r²SCAN run on Sr2PtZnN [P21/m] finished: imaginary part of the interband dielectric function at 0.5 eV = 13, imaginary part of the interband dielectric function at 0.75 eV = 8.2, imaginary part of the interband dielectric function at 1 eV = 5.4, imaginary part of the interband dielectric function at 1.25 eV = 3.4, imaginary part of the interband dielectric function at 1.5 eV = 2.6, imaginary part of the interband dielectric function at 2 eV = 8.4
r²SCAN run on Pd2YBa3O9 [P-3m1] finished: first-neighbor distance r(Pd–O) = 1.95 angstrom, first-neighbor distance r(Y–O) = 2.19 angstrom, first-neighbor distance r(Ba–O) = 2.84 angstrom
r2SCAN+U run on Fr2Cu3FeF12 [C2/m] finished: magnetic moment = 0.17 Bohr magnetons per atom
r2SCAN+U run on Fe2AgF8 [C2/m] finished: mean local plus induced spin moment per Ag atom = 1 μB, mean local plus induced spin moment per Fe atom = 5 μB
r²SCAN run on La2Pd15Ag2 [R-3m] finished: ε1 at 633 nm = -2.9, imaginary permittivity ε″ at 633 nm = 18
r²SCAN run on FeCoAlSi [F-43m] finished: average Fe Bader charge = -1.05 e, average Co Bader charge = -1.22 e, average Al Bader charge = 2.23 e, average Si Bader charge = 0.04 e
r²SCAN run on Nb4CN [C2/m] finished: optical absorption per unit volume of a small spherical particle in water between 400 and 700 nm = 12 μm²/μm³, optical absorption per unit volume of a small spherical particle in water between 700 and 1350 nm = 5.0 μm²/μm³
r²SCAN run on Mg5Sc [P4/mmm] finished: Vzz(Sc) = 2.01 ×10²¹ V/m², electric field gradient asymmetry η at the scandium nucleus = 0.00, magnitude of CQ(Sc) = 10.7 MHz, highest NQR transition frequency for Sc = 2.29 MHz
r2SCAN+rVV10 run on C8H20Br2N2 [P2_1/c] finished: elastic modulus c46 = -2.4 GPa
r2SCAN+U run on NiZn2Na3F9 [P-3m1] finished: m* of holes parallel to the (001) plane = 1.2 m_e, effective mass of holes in the c direction = 1.2 m_e
r²SCAN run on Al2PdLi [Fm-3m] finished: spectral reflectance R(λ) at 450 nm = 45 %, spectral reflectance R(λ) at 550 nm = 23 %, spectral reflectance R(λ) at 633 nm = 32 %, spectral reflectance R(λ) at 650 nm = 48 %
r²SCAN run on SnPO4F [Pnma] finished: average Sn Bader charge = 2.81 e, average P Bader charge = 3.92 e, average O Bader charge = -1.49 e, average F Bader charge = -0.76 e